Computed values

[r2SCAN+U] rhombohedral F₆FeRh (space group R-3): Fe root mean square displacement (1D RMSD) at 0 K = 0.039 angstrom, Rh root mean square displacement (1D RMSD) at 0 K = 0.032 angstrom, F root mean square displacement (1D RMSD) at 0 K = 0.060 angstrom
[r2SCAN] LaMg3 (space group Fm-3m): La root mean square displacement (1D RMSD) at 0 K = 0.040 angstrom, Mg root mean square displacement (1D RMSD) at 0 K = 0.065 angstrom
[r2SCAN] rhombohedral Li₄P₂Sr (space group R-3m): Li root mean square displacement (1D RMSD) at 0 K = 0.090 angstrom, Sr root mean square displacement (1D RMSD) at 0 K = 0.044 angstrom, P root mean square displacement (1D RMSD) at 0 K = 0.054 angstrom
[r2SCAN] rhombohedral ordered Mg₀.₅Zn₀.₅Se₀.₅S₀.₅ (space group R3m): Mg root mean square displacement (1D RMSD) at 0 K = 0.060 angstrom, Zn root mean square displacement (1D RMSD) at 0 K = 0.049 angstrom, Se root mean square displacement (1D RMSD) at 0 K = 0.043 angstrom, S root mean square displacement (1D RMSD) at 0 K = 0.053 angstrom
[r2SCAN] Y2SiO4S (space group Pbcm): Y root mean square displacement (1D RMSD) at 0 K = 0.036 angstrom, Si root mean square displacement (1D RMSD) at 0 K = 0.039 angstrom, O root mean square displacement (1D RMSD) at 0 K = 0.054 angstrom, S root mean square displacement (1D RMSD) at 0 K = 0.053 angstrom
[r2SCAN] MgF2 (space group I41/amd): Mg root mean square displacement (1D RMSD) at 0 K = 0.050 angstrom, F root mean square displacement (1D RMSD) at 0 K = 0.061 angstrom
[r2SCAN+U] monoclinic Fe₃O₁₄P₄Sr (space group P2₁/c): Sr root mean square displacement (1D RMSD) at 0 K = 0.043 angstrom, Fe root mean square displacement (1D RMSD) at 0 K = 0.043 angstrom, P root mean square displacement (1D RMSD) at 0 K = 0.040 angstrom, O root mean square displacement (1D RMSD) at 0 K = 0.057 angstrom
[r2SCAN+U] hexagonal F₃NiTl (space group P6₃/mmc): Tl root mean square displacement (1D RMSD) at 0 K = 0.041 angstrom, Ni root mean square displacement (1D RMSD) at 0 K = 0.040 angstrom, F root mean square displacement (1D RMSD) at 0 K = 0.066 angstrom
[r2SCAN] orthorhombic calcium magnesium dioxide (space group Pmmn): Ca root mean square displacement (1D RMSD) at 0 K = 0.043 angstrom, Mg root mean square displacement (1D RMSD) at 0 K = 0.053 angstrom, O root mean square displacement (1D RMSD) at 0 K = 0.056 angstrom
[r2SCAN] sodalite-type Al₆O₁₂SeSr₄: Sr root mean square displacement (1D RMSD) at 0 K = 0.045 angstrom, Al root mean square displacement (1D RMSD) at 0 K = 0.044 angstrom, O root mean square displacement (1D RMSD) at 0 K = 0.062 angstrom, Se root mean square displacement (1D RMSD) at 0 K = 0.050 angstrom
[r2SCAN+U] CaFeP2O7 (space group P-1): Ca root mean square displacement (1D RMSD) at 0 K = 0.055 angstrom, Fe root mean square displacement (1D RMSD) at 0 K = 0.044 angstrom, P root mean square displacement (1D RMSD) at 0 K = 0.041 angstrom, O root mean square displacement (1D RMSD) at 0 K = 0.058 angstrom
[r2SCAN+U+rVV10] orthorhombic Cl₆CoCs₂K (space group Immm): Cs root mean square displacement (1D RMSD) at 0 K = 0.055 angstrom, K root mean square displacement (1D RMSD) at 0 K = 0.058 angstrom, Co root mean square displacement (1D RMSD) at 0 K = 0.047 angstrom, Cl root mean square displacement (1D RMSD) at 0 K = 0.072 angstrom
[r2SCAN+rVV10] monoclinic AuI₃Rb (space group C2/m): Rb root mean square displacement (1D RMSD) at 0 K = 0.067 angstrom, Au root mean square displacement (1D RMSD) at 0 K = 0.042 angstrom, I root mean square displacement (1D RMSD) at 0 K = 0.053 angstrom
[r2SCAN] Ge₃O₁₂Sr₃Y₂ garnet: Sr root mean square displacement (1D RMSD) at 0 K = 0.039 angstrom, Y root mean square displacement (1D RMSD) at 0 K = 0.035 angstrom, Ge root mean square displacement (1D RMSD) at 0 K = 0.035 angstrom, O root mean square displacement (1D RMSD) at 0 K = 0.056 angstrom
[r2SCAN+U] tetragonal FeO₆SbSn (space group P4₂nm): Fe root mean square displacement (1D RMSD) at 0 K = 0.038 angstrom, Sn root mean square displacement (1D RMSD) at 0 K = 0.029 angstrom, Sb root mean square displacement (1D RMSD) at 0 K = 0.028 angstrom, O root mean square displacement (1D RMSD) at 0 K = 0.053 angstrom
[r2SCAN] TiTe3O8 (space group Ia-3): Ti root mean square displacement (1D RMSD) at 0 K = 0.040 angstrom, Te root mean square displacement (1D RMSD) at 0 K = 0.035 angstrom, O root mean square displacement (1D RMSD) at 0 K = 0.061 angstrom
[r2SCAN+rVV10] MgWO4 (space group C2/c): Mg root mean square displacement (1D RMSD) at 0 K = 0.053 angstrom, W root mean square displacement (1D RMSD) at 0 K = 0.028 angstrom, O root mean square displacement (1D RMSD) at 0 K = 0.056 angstrom
[r2SCAN] ε-iron monosilicide: Fe root mean square displacement (1D RMSD) at 0 K = 0.037 angstrom, Si root mean square displacement (1D RMSD) at 0 K = 0.046 angstrom
[r2SCAN] cubic GeS₄Te₄V₄ (space group F-43m): Ge root mean square displacement (1D RMSD) at 0 K = 0.040 angstrom, V root mean square displacement (1D RMSD) at 0 K = 0.045 angstrom, Te root mean square displacement (1D RMSD) at 0 K = 0.038 angstrom, S root mean square displacement (1D RMSD) at 0 K = 0.052 angstrom
[r2SCAN] hexagonal O₉Rb₂Si₄ (space group P6₃/m): Rb root mean square displacement (1D RMSD) at 0 K = 0.046 angstrom, Si root mean square displacement (1D RMSD) at 0 K = 0.039 angstrom, O root mean square displacement (1D RMSD) at 0 K = 0.055 angstrom
[r2SCAN+U] perovskite O₃TiY (space group Pnma): Y root mean square displacement (1D RMSD) at 0 K = 0.037 angstrom, Ti root mean square displacement (1D RMSD) at 0 K = 0.037 angstrom, O root mean square displacement (1D RMSD) at 0 K = 0.056 angstrom
[r2SCAN+rVV10] rhombohedral ordered Hf₀.₂₅Zr₀.₇₅S₂ (space group R-3m): Hf root mean square displacement (1D RMSD) at 0 K = 0.036 angstrom, Zr root mean square displacement (1D RMSD) at 0 K = 0.043 angstrom, S root mean square displacement (1D RMSD) at 0 K = 0.051 angstrom
[r2SCAN] moganite (silicon(IV) oxide): Si root mean square displacement (1D RMSD) at 0 K = 0.042 angstrom, O root mean square displacement (1D RMSD) at 0 K = 0.060 angstrom
[r2SCAN] orthorhombic Mg₃MnN₄ (space group Pmn2₁): Mg root mean square displacement (1D RMSD) at 0 K = 0.053 angstrom, Mn root mean square displacement (1D RMSD) at 0 K = 0.035 angstrom, N root mean square displacement (1D RMSD) at 0 K = 0.055 angstrom
[r2SCAN] rhombohedral Cr₈Cu₃Se₁₆Zn (space group R3m): Cu root mean square displacement (1D RMSD) at 0 K = 0.047 angstrom, Zn root mean square displacement (1D RMSD) at 0 K = 0.046 angstrom, Cr root mean square displacement (1D RMSD) at 0 K = 0.043 angstrom, Se root mean square displacement (1D RMSD) at 0 K = 0.040 angstrom
[r2SCAN] In2GeS4 (space group Pnma): In root mean square displacement (1D RMSD) at 0 K = 0.042 angstrom, Ge root mean square displacement (1D RMSD) at 0 K = 0.049 angstrom, S root mean square displacement (1D RMSD) at 0 K = 0.053 angstrom
[r2SCAN] BaGa2O4 (space group Cmc21): Ba root mean square displacement (1D RMSD) at 0 K = 0.038 angstrom, Ga root mean square displacement (1D RMSD) at 0 K = 0.038 angstrom, O root mean square displacement (1D RMSD) at 0 K = 0.061 angstrom
[r2SCAN+rVV10] trigonal AsGaSeSi (space group P3m1): Ga root mean square displacement (1D RMSD) at 0 K = 0.045 angstrom, Si root mean square displacement (1D RMSD) at 0 K = 0.050 angstrom, As root mean square displacement (1D RMSD) at 0 K = 0.043 angstrom, Se root mean square displacement (1D RMSD) at 0 K = 0.043 angstrom
[r2SCAN] chalcopyrite BCuSe₂ (space group I-42d): Cu root mean square displacement (1D RMSD) at 0 K = 0.048 angstrom, B root mean square displacement (1D RMSD) at 0 K = 0.059 angstrom, Se root mean square displacement (1D RMSD) at 0 K = 0.037 angstrom
[r2SCAN] CaCu5-type Pt₅Sr: Sr root mean square displacement (1D RMSD) at 0 K = 0.044 angstrom, Pt root mean square displacement (1D RMSD) at 0 K = 0.030 angstrom
[r2SCAN] orthorhombic B₂NbNi (space group Pnma): Nb root mean square displacement (1D RMSD) at 0 K = 0.031 angstrom, Ni root mean square displacement (1D RMSD) at 0 K = 0.036 angstrom, B root mean square displacement (1D RMSD) at 0 K = 0.054 angstrom
[r2SCAN] rhombohedral Bi₂MgO₆Zr (space group R3): Bi root mean square displacement (1D RMSD) at 0 K = 0.033 angstrom, Mg root mean square displacement (1D RMSD) at 0 K = 0.051 angstrom, Zr root mean square displacement (1D RMSD) at 0 K = 0.034 angstrom, O root mean square displacement (1D RMSD) at 0 K = 0.059 angstrom